DFT results

r2SCAN on r2SCAN+rVV10 geometries predicts that a C atom (in a molecule with no bond to the surface; bonded to 3 H and O; one of 3 alike) of intact adsorbed SiPh(OMe)3 on amorphous SiO2 with 4.1 OH groups/nm² (θ = 0.69 nm⁻²) (remark: one small patch, and a learned potential made the glass; the surface is metastable, as it has a lower form) has a ground-state QTAIM charge of C of 0.43 e, a Bader charge on C in the core-hole state, including the charge of the hole of -0.59 e, an increase in the adsorbate's Bader electron population with the core hole (an overestimate of the charge transfer) of 0.05 and a spread of initial-state C 1s binding-energy shifts over like sites (maximum minus minimum) of 0.14 eV.